Simulation summary

r²SCAN predicts that MgNa6Cl8 (1 1 0) (Fm-3m, cubic) has a specific surface energy of 0.3 J/m².